DFT results

Q: What does PBEsol on HSE06 geometries give for interstitial C (charge +2; 1.0 Å into the amorphous SiO2 from the interface at the C face (000-1) of 4H-SiC; nearest its centre are C at 0.0 Å, O at 1.3 Å and C at 1.4 Å) in a stack of atomistic model 3 of SiO2 on the basal planes of 4H-SiC (remark: atoms' shifts narrowly missed their lab check; one small model of the interface; atoms move off their sites; a lower structure may be missing)?
A: The change in initial-state O 1s binding energy caused by the defect at one atom 1.3 Å from its centre is 2.81 eV, the change in initial-state C 1s binding energy caused by the defect at one atom 1.4 Å from its centre is 2.14 eV, the change in initial-state Si 2p binding energy caused by the defect at one atom 1.9 Å from its centre is 2.18 eV, the change in initial-state O 1s binding energy caused by the defect at one atom 2.7 Å from its centre is 1.33 eV, the defect-induced initial-state Si 2p binding-energy shift for one atom 2.8 Å from the defect center (lower-valued of 2 site types at that distance) is 1.02 eV and the initial-state Si 2p core-level shift (CLS) in binding energy due to the defect for a single atom at 2.8 Å from its centre (higher in value of 2 inequivalent sites there) is 1.14 eV.

Q: What does harmonic transition-state theory on rev-vdW-DF2 give for the surface reaction Al(N(CH3)2)2Cl(ads) → Al(N(CH3)2)2(ads) + Cl(ads) on Al3Ti(110) with Al termination (remark: this method missed its lab check on barriers)?
A: The base-10 logarithm of the forward reaction rate constant in s⁻¹ at 200 °C is 8.8, the base-10 logarithm of the forward reaction rate constant in s⁻¹ at 300 °C is 9.5, the base-10 logarithm of the forward reaction rate constant in s⁻¹ at 400 °C is 10.1, the log10 of the backward rate constant in site⁻¹ s⁻¹ at 300 °C and unit coverages is 11.3 and the log10 γ at 300 °C, γ = reaction probability per gas-surface collision is 0.0.

Task: estimate the DFT-r2SCAN result for a Ga atom (neighbours O at 1.80, 1.90, 1.96 and 2.24 Å; nearest metal Ga at 2.68 Å; 1.64 Å from the defect) with the most spin in its sphere at an O vacancy (charge +1; the missing O was bonded to 3 Ga; nearest metals Ga at 1.6 Å, Ga at 1.9 Å, Ga at 2.2 Å, In at 3.2 Å and Ga at 3.7 Å) in a-In-Ga-O (cation ratio In:Ga = 1:2) (remark: a learned potential made the glass; this form is never the stable one in HSE06).
Answer: s contribution to the local spin moment in the PAW sphere 0.077 electrons, on-site p spin magnetisation within the PAW radius 0.084 electrons and net spin of d character in the atom's projector augmented-wave sphere 0.012 electrons

Task: estimate the r²SCAN+rVV10 result for the reaction H(g) + H* → H2(g) (abstraction by a radical) at a surface Ge atom on H/Ge(111) (slab model with a 1.25 nm² lateral cell).
Answer: change in the reaction energy on including ZPE, for separated reactants going to separated products 0.07 eV

Q: What does r²SCAN with half a core hole give for the mean spectrum of 8 random O atoms in a-InGaZnO (In:Ga:Zn = 5:1:6) (no defects, quench #2, broadening = 1 eV, energy calibrated to expt. ZnO peak) (remark: such values missed their lab check; a learned potential made the glass)?
A: The X-ray absorption onset E_onset at the O K edge (0.25 Mb criterion) is 531.31 eV, the intensity-weighted mean energy of the O K-edge absorption (528–548 eV) is 538.52 eV, the O K-edge XAS peak position (1st of 2 peaks) is 534.6 eV and the hν at the 2nd of 2 O K-edge absorption maxima is 538.7 eV.

Task: estimate the PBE0-D3(BJ)//ωB97X-D3(BJ) result for the electron-induced breakup of a free Zr(NH2) molecule into atomic zirconium, the NH2⁺ cation and 2 outgoing electrons (remark: not checked against measurements; a ground state's spin is unsure; an atom's spin-orbit lowering may be too small).
Answer: thermochemical threshold at 0 K 15.10 eV

Q: What does harmonic transition-state theory on r²SCAN+rVV10//rev-vdW-DF2 give for the dissociation of adsorbed MoO2F2 into adsorbed MoOF2 and O on Mo(111) (remark: the same calculation in rev-vdW-DF2 missed its lab check on barriers)?
A: The base-10 logarithm of the forward reaction rate constant in s⁻¹ at 200 °C is 4.9, the base-10 logarithm of the forward reaction rate constant in s⁻¹ at 300 °C is 6.3, the base-10 logarithm of the forward reaction rate constant in s⁻¹ at 400 °C is 7.4, the log10 of the backward rate constant in site⁻¹ s⁻¹ at 300 °C and unit coverages is 5.7 and the log10 γ at 300 °C, γ = reaction probability per gas-surface collision is 0.0.

Q: What does r²SCAN+rVV10 give for the etch step *Ti + *OH + HCl(g) → *Ti-Cl + H2O(g) (HCl turning OH into H2O) on TiN(111), with a full layer of O in the places of the next N, and H on one O in three (periodic surface cell, 0.93 nm² in area) (remark: not checked against measurements; a better way to the gas may need less; a surface atom is also pulled from its site)?
A: The energy change on desorption of the gaseous product is 0.90 eV.

Q: What does CCSD(T)//ωB97X-D3(BJ) give for the gas-phase dissociation InH3(PMe3) → InH3 + PMe3 (remark: not checked against measurements)?
A: The BDE(0 K) is 0.87 eV.

Q: What does optB86b-vdW on r²SCAN geometries give for a neutral Si vacancy in TiSi2 (Fddd) (rich limits set by the pure elements or spontaneous vacancies, ignoring other compounds) (remark: not checked against measurements)?
A: The formation energy under Ti-rich conditions is 1.72 eV and the formation energy under Si-rich conditions is 2.54 eV.

Task: estimate the r²SCAN with semicore states result for an O atom (bonded to 2 Ga and 1 Zn at 1.87 to 1.99 Å) in InGaZnO4 in a low-density amorphous state at 5.53 g/cm³ (melt-quench model no. 4, without defects) (remark: such values missed their lab check; a learned potential made the glass).
Answer: ¹⁷O NMR quadrupolar coupling parameter C_Q 3.73 MHz

Q: What does DFT-HSE06 give for a Mg-on-Si substitution (Mg_Si) in α-quartz silica (charge -1, spin 1/2, about C1 symmetry, nucleus: Mg with 4 O at 1.84 to 2.01 Å, part of the defect, 2.01 Å from the atom with the most spin) (remark: HSE06, which gave the structure, may spread the hole too far; the isotropic part lacks core polarization)?
A: The isotropic part of the ²⁵Mg hyperfine tensor is 2.96 MHz and the anisotropic ²⁵Mg hyperfine coupling constant b (A∥ = a + 2b) is -0.21 MHz.

Q: What does rev-vdW-DF2 on r²SCAN+rVV10 geometries give for the reaction Si-CH3 + H2S → Si-SH + CH4 of one molecule with one Si-CH3 bond in organosilica glass (SiCOH) with Si:CH3 = 3:2 (model composition Si27C18O45H54) (representative scissile bond of 1.83 Å, attacked Si center bearing 3 O and 1 C, departing C bearing 3 H and 1 Si, angled 109°, 110° and 113° from that bond) (remark: barely checked against measurements; the glass is a bond-switching model; other bonds change too; probably about 0.2 eV too low, to judge by coupled cluster on molecules)?
A: The ETS (vs. free gas + empty glass) is 2.17 eV and the ΔE‡ relative to the molecule's lowest minimum beside the bond is 2.52 eV.

Q: What does r²SCAN+rVV10 give for the ligand transfer F* + AlCl(CH3)2 → Cl* + AlF(CH3)2, which hands Cl to the added Hf atom (originally bonded to 6 F) on (100) surface of HfF4 with one extra HfF4 unit (periodic surface cell, 1.52 nm² in area)?
A: The Cl-Hf separation at the saddle point (bond formed in the reaction) is 2.41 Å, the Al-F separation at the saddle point (bond formed in the reaction) is 1.78 Å, the r(Al-Cl) at the TS, bond broken is 2.93 Å, the r(F-Hf) at the TS, bond broken is 2.09 Å and the lower bound on the imaginary frequency of the first-order saddle point is 90 cm-1.

Task: estimate the PBE0-D3(BJ)/SMD//B3LYP-D4 with 12 explicit outer waters result for the displacement of one H2O from [Ga(HO2)(H2O)5]²⁺(aq) by HO2⁻(aq) to form [Ga(HO2)2(H2O)4]⁺(aq) (ligand, in any protonation state: peroxide) (remark: the same calculation in ωB97M-V/SMD missed its lab check; the method's mean absolute error on like measurements is 2.2 log units).
Answer: log10 of the stability constant at 25 °C 5.3

Q: What does ωB97M-V/C-PCM//B3LYP-D4 give for the aqueous cleavage of the Ge-H bond of GeH(GeH3)2-H (a cluster model of germanium) by HF with HCl (3 extra explicit H2O, [preassociated etchant] = 1 M, direct route, no adduct) (remark: this method missed its lab check; ωB97M-V's barriers for Ge and SiGe are far above those from measured etch rates)?
A: The largest free energy barrier at 25 °C measured from the reactants or any preceding minimum is 131.1 kJ mol⁻¹ and the log10(k_Eyring/s⁻¹) per bond at 25 °C with 1 mol/L pre-associated etchant is -10.2.